First-principles data

Compound; Space group; Case; Method; Mean atomic volume [A^3/atom]
trigonal ZnGe2SnO5; P3m1, no. 156; -; rev-vdW-DF2; 14.9
monoclinic Ga3AlN2P2; Cm, no. 8; uniaxial [010] strain of -1.6%; GGA-PBEsol; 15.1
1T-HfSe2; -; -; rev-vdW-DF2; 24.9
monoclinic MgCuO2; Pm, no. 6; -; MACE-MPA-0 (machine-learned potential); 12.5
orthorhombic TaNbO5; Cmcm, no. 63; -; PET-MAD-S 1.6 (machine-learned potential); 18.8
trigonal InSc2N3; P3m1, no. 156; -; MACE-MPA-0 (machine-learned potential); 15.2
NbWAs2P2; Cm; -; GGA-PBEsol; 16.2
cubic Cd4Te3Se; P-43m, no. 215; -; GGA-PBE; 34.6
monoclinic Zn2Sn2P3As; C2, no. 5; +1% equibiaxial strain in (010); PET-MAD-S 1.6 (machine-learned potential); 23.5
zinc-blende SiGe; F-43m, no. 216; +2.4% equibiaxial strain in (110); PET-MAD-S 1.6 (machine-learned potential); 22.2
tetragonal Si2CO2; I-4m2, no. 119; -; LDA+U; 10.2
rhombohedral Sr4HgCdGe2; R-3m, no. 166; -1% equibiaxial strain in (11-20); SevenNet-l3i5 (machine-learned potential); 30.1